Simulation summary

According to ωB97M-V//ωB97X-D3(BJ), gaseous NbH3⁺ (cation of: niobium trihydride) has a multiplicity of the electronic ground state of 2.
At the r2SCAN level, a suspended 0.82 nm diameter [110]-oriented nanowire of WSi2 (tungsten silicide) [No. 139] (18 atoms/cell, cell formula W6Si12) (remark: not checked against measurements; partly reconstructed from the ideal cut) shows an energy per atom relative to the bulk crystal at 0 K of 0.874 eV/atom and a surface excess energy based on nominal area at 0 K of 2.15 J/m^2.
According to LDA, m-phase ZrO2 (P21/c) containing aluminum at 6.25% and tantalum at 6.25% of all cations (relaxed lattice parameters and positions (zero stress), one Zr28Al2Ta2O64 SQS, no configurational averaging) has a mean static k value at fixed strain of 19.7, a smallest principal component of the clamped static dielectric tensor of 16.3, a second-largest principal static permittivity at constant strain of 20.6 and a highest principal static relative permittivity at constant strain of 22.3.
According to r²SCAN+rVV10//rev-vdW-DF2, the reaction Ru(Me-amd)2(CO)2(g) + 1/2 SiH(CH3)3(g) → Ru(s) + 1/2 Si(CH3)3(N(C(CH3)(NCH3))(CH3))(g) + 2 CH3NHCHCH2(g) + 2 CO(g) + 1/2 N2(g) (Me-amd: N,N'-dimethylacetamidinate) (remark: this method missed its lab check, putting depositions too far uphill) has a ΔE_el for the reaction of 2.75 eV, a reaction Gibbs energy at 200 °C with all gaseous species at partial pressures of 1 bar of 0.13 eV, a reaction Gibbs energy at 300 °C with all gaseous species at partial pressures of 1 bar of -0.38 eV and a reaction Gibbs energy at 400 °C with all gaseous species at partial pressures of 1 bar of -0.89 eV.
At the transition-state theory on optB88-vdW//r²SCAN+rVV10 level, the reaction O-H* + Hf(NMe2)4 → O-Hf(NMe2)3* + HNMe2 (Hf(NMe2)4 = tetrakis(dimethylamido)hafnium) on disordered RuO2 layer on Ru(0001), with 3.8 OH per nm² (a model of ruthenium's native oxide) (1.57 nm² cell, gas at 10 Pa) (remark: r2SCAN+rVV10 missed its lab check on sticking probabilities; a structure isn't fully relaxed; includes a change of the surface's moments; includes a rearrangement of the surface; its electronic state is in doubt; one patch of a glass that a learned potential made) shows an activation energy for reaction out of the adsorbed state from the Arrhenius equation at 250 °C of 0.16 eV and a log10[k(250 °C)/s⁻¹] for the adsorbed precursor state reacting of 12.0.
According to HSE06, the F_C-V_Si associate in 4H-SiC (4H polytype, charge 0, spin 1/2, on the hexagonal site of C and the quasi-cubic site of Si, about C1 symmetry, nucleus: C with 3 Si at 1.78 to 1.80 Å, 3.34 Å from the atom with the most spin) has an A_iso(¹³C) of 38.2 MHz, a dipolar ¹³C hyperfine coupling constant T (A∥ = a_iso + 2T) of 14.6 MHz, a Voronoi spin population of the atom of 0.157 electrons, an atomic s spin population ρ_s (PAW sphere) of 0.008 electrons and an atomic p spin population ρ_p (PAW sphere) of 0.083 electrons.
According to LAK on r²SCAN geometries, a Zn atom (neighbours O at 1.93, 1.93, 2.04 and 2.05 Å; H at 1.74 Å; nearest metal In at 2.90 Å; 1.74 Å from the defect) at interstitial H (charge 0; as H on metal; nearest metals Zn at 1.7 Å, In at 2.4 Å, Ga at 2.5 Å, Ga at 2.6 Å and In at 3.0 Å) in a-InGaZnO4 model prepared by cooling at 3 K/ps (remark: a learned potential made the glass; the isotropic part lacks core polarization; this form is never the stable one in HSE06) has a contact hyperfine coupling to the Zn-67 nucleus of -67.9 MHz, a zinc-67 principal hyperfine parameter A of smallest magnitude of -47.7 MHz, a principal value of A(⁶⁷Zn) with the second-largest magnitude of -71.5 MHz and a ⁶⁷Zn hyperfine coupling A_zz (largest-magnitude principal value) of -84.3 MHz.
According to CCSD(T)//ωB97X-D3(BJ), the loss of NH2 from HfCl2(NH2) to give HfCl2 in the gas phase (remark: not checked against measurements; spin-contaminated) has a bond strength (BDE, 0 K) of 4.48 eV.
According to r²SCAN with semicore states, an O atom (bonded to 2 In and 2 Zn at 1.96 to 2.18 Å) in amorphous In-Ga-Zn oxide (In:Ga:Zn = 5:1:3) (defect-free, quenched sample 1) (remark: such values missed their lab check; a learned potential made the glass) has a C_Q(¹⁷O) of -2.40 MHz.
According to r²SCAN+rVV10, perovskite (SrTiO3)_4 containing 1 substitutional Zr at Ti positions ((001) epilayer with -1% biaxial strain, sp. gr. P1, pseudocubic a ≤ b) (remark: this method missed its lab check; for one orientation of the dopants; the cell is polar, so this may be a frozen ferroelectric's response; r2SCAN+rVV10 missed a lab check of how strain shifts anatase's soft mode; omits the quantum motion that keeps real SrTiO3 non-polar) has a soft-mode wavenumber along a of 31 cm^-1, a wavenumber of the soft transverse optical phonon polarised along b of 31 cm^-1, a soft-mode frequency ω_s in the c direction of 165 cm^-1, a fractional soft-mode contribution to ε_ion along a of 0.15, a relative contribution of the soft mode to the lattice dielectric constant along b of 0.38 and a ratio of the soft-mode dielectric strength to the ionic permittivity along c of 0.14.
According to RPBE, Mo adatom on Mo(110), ε_biax = −3% (remark: not checked against measurements) has a ΔE_hop, easy direction of 0.561 eV.
According to ωB97M-V/SMD//B3LYP-D4, the aqueous cleavage of the Ge-F bond of [GeF5-F]²⁻ by water (3 further explicit waters, in pure water, dissociative path) (remark: this method missed its lab check; continuum solvation is poor at so high a charge) has an E_elec(RC) rel. to isolated reactants of -45.1 kJ mol⁻¹, an electronic energy of the first transition state relative to the separated reactants (Ge-F breaks) of 52.3 kJ/mol, an electronic energy of the intermediate relative to the separated reactants (with the bond broken and nothing in its place) of 49.2 kJ/mol, a ΔE_el(TS2, Ge–O formation) vs. separated reactants of 50.9 kJ mol⁻¹ and an electronic energy of the product complex relative to the isolated reactants of -13.0 kJ mol⁻¹.